- triclinic LaTiNO₂ (P1), point defect As(O) (site 6 of 8), x_As = 12.5%: DFT-HSE06 theoretical gap between filled and empty levels 0.000 eV